Calculated properties

Q: What does HISS give for Pd8In2Bi [Cmmm, No. 65]?
A: The mean density of states in a window of roughly ±0.4 eV centred on E_F is 0.191 states/eV per atom.

Task: estimate the r2SCAN-L result for a neutral Te-on-In antisite in In2TeSe [R-3m] (28-atom cell).
Answer: mean density of states in a window of roughly ±0.4 eV centred on E_F 0.450 states/eV per atom

Task: estimate the r²SCAN result for the neutral B vacancy (V_B) in Mg2Ir5ZnB2 [P4/mbm, No. 127] (cell size N_atoms = 40).
Answer: mean density of states in a window of roughly ±0.4 eV centred on E_F 0.438 states/eV per atom

Task: estimate the HSE06 result for Zn incorporated on the Ni sublattice (Zn_Ni) in ScNi2Al3 [P63/mmc, No. 194] (substitution level 1/16).
Answer: mean density of states in a window of roughly ±0.4 eV centred on E_F 0.299 states/eV per atom